First-principles data

- initially adsorbate-free anatase TiO2(101) with 3.4 × 10¹⁴ O atoms/cm² replaced, 2 Cl for each O, reaction O(surface) + 2 HCl(g) → 2 Cl(surface) + H2O(g), 1.16 nm² cell: r²SCAN+rVV10 (remark: not checked against measurements) mean reaction energy (from zero up to this coverage) -0.93 eV, mean reaction energy (from 2.6 per nm² up to this coverage) -0.56 eV
- restructured pre-fluorinated m-ZrO2(-111) carrying F, after O-to-F exchange of 3.0 O nm⁻² at 2 F per O removed, reaction O(surface) + 2 HF(g) → 2 F(surface) + H2O(g), 1.33 nm² cell: rev-vdW-DF2//r²SCAN+rVV10 (remark: not checked against measurements; a rebuilt layer, which a real surface needn't reach) mean reaction energy (from zero up to this coverage) -1.13 eV, mean reaction energy (from 2.3 per nm² up to this coverage) -0.84 eV
- rearranged form of amorphous InGaZnO4 with OH, after replacing 1.7 OH per nm² by Cl, reaction OH(surface) + HCl(g) → Cl(surface) + H2O(g), 1.16 nm² cell: rev-vdW-DF2//r²SCAN+rVV10 (remark: not checked against measurements; one patch of a glass that a learned potential made) mean reaction energy (from zero up to this coverage) -0.79 eV, mean reaction energy (from 0.9 per nm² up to this coverage) -0.65 eV
- initially clean Al(100) after adsorption of 9.4 F atoms per nm², reaction HF(g) → F(surface) + 1/2 H2(g), 1.27 nm² cell: r²SCAN+rVV10 (remark: this method missed its lab check; a rebuilt layer, which a real surface needn't reach) mean reaction energy (from zero up to this coverage) -1.97 eV
- rearranged, initially bare m-HfO2(001) slab with O replaced at an areal density of 0.9 nm⁻² by 2 Cl per O, reaction O(surface) + Cl2(g) → 2 Cl(surface) + 1/2 O2(g), 1.05 nm² cell: HSE06//r²SCAN+rVV10 (remark: not checked against measurements) mean reaction energy (from zero up to this coverage) -1.94 eV
- rearranged form of amorphous Si3N4 with NH2 and NH, after adsorbing 3.4 HCl per nm², reaction HCl(g) → HCl(surface, split or whole), 1.16 nm² cell: RPBE//r²SCAN+rVV10 (remark: not checked against measurements; a rebuilt layer, which a real surface needn't reach; its edge-sharing tetrahedra may be unusually reactive; one patch of a glass that a learned potential made) mean reaction energy (from zero up to this coverage) -1.17 eV, mean reaction energy (from 1.7 per nm² up to this coverage) -1.07 eV
- clean p(2×2)-reconstructed Si(100) surface with asymmetric (buckled) dimers after uptake of 3.4 Br atoms/nm², reaction Br(g) → Br(surface), 1.18 nm² cell: HSE06//r²SCAN+rVV10 (remark: r2SCAN+rVV10 missed its lab check on metals) mean reaction energy (from zero up to this coverage) -3.43 eV
- fluorinated bixbyite In2O3(111), 3.4 bridging F nm⁻², after 1.7 O nm⁻² were each replaced by 2 F, reaction O(surface) + F2(g) → 2 F(surface) + 1/2 O2(g), 1.78 nm² cell: HSE06//r²SCAN+rVV10 (remark: not checked against measurements) mean reaction energy (from zero up to this coverage) -4.42 eV
- α-Al2O3(0001) (initially bare) after replacement of 2.9 O/nm² with 2 Br per O, reaction O(surface) + Br2(g) → 2 Br(surface) + 1/2 O2(g), 1.37 nm² cell: r²SCAN+rVV10 (remark: not checked against measurements; a rebuilt layer, which a real surface needn't reach) mean reaction energy (from zero up to this coverage) -0.13 eV
- initially bare Pd(111), after adsorbing 1.3 H per nm², reaction H(g) → H(surface), 0.79 nm² cell: RPBE//r²SCAN+rVV10 (remark: r2SCAN+rVV10 missed its lab check; its electronic state is in doubt; r2SCAN+rVV10's magnetism here may be an artefact) mean reaction energy (from zero up to this coverage) -2.62 eV
- RuAl(110) + 12.0 S/nm² (adsorbed on the bare surface), reaction S(g) → S(surface), 1.00 nm² cell: r²SCAN+rVV10 (remark: this method missed its lab check; a rebuilt layer, which a real surface needn't reach; r2SCAN+rVV10's magnetism here may be an artefact) mean reaction energy (from zero up to this coverage) -4.75 eV
- initially bare Ge(100), with buckled dimers (p(2×2)), after adsorbing 3.1 Br per nm², reaction Br(g) → Br(surface), 1.28 nm² cell: HSE06//r²SCAN+rVV10 (remark: r2SCAN+rVV10 missed its lab check on metals) mean reaction energy (from zero up to this coverage) -2.96 eV
- initially bare Cu(111), after adsorbing 13.7 Cl per nm², reaction Cl(g) → Cl(surface), 0.66 nm² cell: rev-vdW-DF2//r²SCAN+rVV10 (remark: r2SCAN+rVV10 missed its lab check; a rebuilt layer, which a real surface needn't reach) mean reaction energy (from zero up to this coverage) -2.81 eV
- Cl-substituted, OH-terminated amorphous SiO2 (rearranged, 0.7 OH nm⁻² replaced), reaction OH(surface) + HCl(g) → Cl(surface) + H2O(g), 1.45 nm² cell: HSE06//r²SCAN+rVV10 (remark: not checked against measurements; one patch of a glass that a learned potential made) mean reaction energy (from zero up to this coverage) 0.19 eV
- TiN(100) + 16.8 F/nm² (adsorbed on the bare surface), reaction 1/2 F2(g) → F(surface), 0.71 nm² cell: rev-vdW-DF2//r²SCAN+rVV10 (remark: not checked against measurements; a rebuilt layer, which a real surface needn't reach; the slab may be too thin) mean reaction energy (from zero up to this coverage) -3.68 eV, mean reaction energy (from 11.2 per nm² up to this coverage) -3.05 eV
- hydroxylated (010) face of beta-Ga2O3, bearing 5.8 terminal and 5.8 bridging OH per square nanometer, onto which 4.4 HCl per square nanometer have been adsorbed, reaction HCl(g) → HCl(surface, split or whole), 1.37 nm² cell: HSE06//r²SCAN+rVV10 (remark: not checked against measurements) mean reaction energy (from zero up to this coverage) -0.94 eV, mean reaction energy (from 2.9 per nm² up to this coverage) -0.58 eV
- initially clean Ru(0001) after adsorption of 1.3 Br atoms per nm², reaction Br(g) → Br(surface), 0.76 nm² cell: rev-vdW-DF2//r²SCAN+rVV10 (remark: r2SCAN+rVV10 missed its lab check) mean reaction energy (from zero up to this coverage) -3.72 eV
- initially bare MgO(100) after substitution of 11.4 O per nm², each by 2 F, reaction O(surface) + 2 HF(g) → 2 F(surface) + H2O(g), 1.41 nm² cell: r²SCAN+rVV10 (remark: not checked against measurements; a rebuilt layer, which a real surface needn't reach; the slab may be too thin) mean reaction energy (from zero up to this coverage) -2.23 eV, mean reaction energy (from 8.5 per nm² up to this coverage) -1.74 eV
- initially bare Si0.5Ge0.5(100), with buckled dimers (p(2×2)), after adsorbing 1.6 HF per nm², reaction HF(g) → HF(surface, split or whole), 1.23 nm² cell: RPA@PBEsol//r²SCAN+rVV10 (remark: r2SCAN+rVV10 missed its lab check on metals; one random arrangement of the alloy) mean reaction energy (from zero up to this coverage) -2.50 eV
- initially bare NiAl(110), after adsorbing 13.0 I per nm², reaction I(g) → I(surface), 0.92 nm² cell: RPBE//r²SCAN+rVV10 (remark: r2SCAN+rVV10 missed its lab check; a rebuilt layer, which a real surface needn't reach) mean reaction energy (from zero up to this coverage) -1.32 eV
- initially clean Ni(111) after adsorption of 14.4 S atoms per nm², reaction S(g) → S(surface), 0.62 nm² cell: r²SCAN+rVV10 (remark: this method missed its lab check; a rebuilt layer, which a real surface needn't reach) mean reaction energy (from zero up to this coverage) -4.42 eV
- clean (10-10) surface of AlN following HF adsorption to a coverage of 6.5 molecules/nm², reaction HF(g) → HF(surface, split or whole), 0.93 nm² cell: RPA@PBEsol//r²SCAN+rVV10 (remark: not checked against measurements) mean reaction energy (from zero up to this coverage) -3.48 eV
- initially bare CoSi2(111), ending in a Si-Co-Si trilayer, after adsorbing 16.4 F per nm², reaction 1/2 F2(g) → F(surface), 1.10 nm² cell: r²SCAN+rVV10 (remark: not checked against measurements; a rebuilt layer, which a real surface needn't reach; r2SCAN+rVV10's magnetism here may be an artefact) mean reaction energy (from zero up to this coverage) -4.19 eV, mean reaction energy (from 12.8 per nm² up to this coverage) -3.87 eV
- initially clean Ag(111) after adsorption of 1.2 Cl atoms per nm², reaction 1/2 Cl2(g) → Cl(surface), 0.86 nm² cell: r²SCAN+rVV10 (remark: this method missed its lab check) mean reaction energy (from zero up to this coverage) -2.04 eV